Computed values

With RPBE//rev-vdW-DF2, we obtain for the reaction Al(Me-amd)(CH3)2* → Al(Me-amd)(CH3)* + CH3* on Co(0001) (Me-amd: N,N'-dimethylacetamidinate) (remark: an earlier saddle may be higher; only an estimate, as no saddle converged; the reactant is unbound in this method, so this means little) an activation energy from the adsorbed reactant of 0.95 eV.

With rev-vdW-DF2, we obtain for the surface reaction SiFI₂_ads → SiFI_ads + I_ads on CoSi(100), Co/Si termination (remark: this method missed its lab check) an activation energy from the adsorbed reactant of 0.23 eV.

With rev-vdW-DF2, we obtain for the reaction Al(CH3)2Cl* → Al(CH3)2* + Cl* on Al-terminated θ-CuAl2(001) precovered with 6.8 CH3 per nm² (1.46 nm² cell) (remark: this method missed its lab check on clean surfaces' barriers; the surface itself rearranges; the layer rearranges into a higher form than its reference, and a lower one may exist; the saddle is mainly another motion than the bond's breaking) an activation energy from the adsorbed reactant of 0.92 eV, an Ea of the reverse step, with the products adsorbed apart as the reference of 0.35 eV and an energy of the activated complex relative to the reactant in the gas phase of 0.37 eV.

Calculations on dissociation of adsorbed CH₃C(O)CHC(CH₂)O into adsorbed CH₃C(O)CHCCH₂ and an adsorbed O atom on Si-terminated IrSi(011) (axes b < a < c) with RPBE//rev-vdW-DF2 yield an activation energy from the adsorbed reactant of 1.16 eV.